First-principles data

DFT-LDA gives the Vac$_{\mathrm{V}}$ (q = 0) defect in trigonal MoVSeTe$_3$ [P3m1, no. 156] (24-atom cell, μ$_i$ = μ$_i$(pure element)) (remark: doubtful: it includes the strain energy of another functional's geometry) a formation energy E$_f$ of 1.95 eV. GGA-PBE predicts that the V$_{\mathrm{Y}}$ (q = 0) defect in orthorhombic CaYPS [Pmmm, no. 47] (biaxial ε$_∥$ = -1.6%, (100) plane in the ordered lattice's basis, cell size 32 atoms, μ$_i$ at pure-element values) (remark: doubtful: it includes the strain energy of another functional's geometry) has a formation energy E$_f$ of 6.93 eV.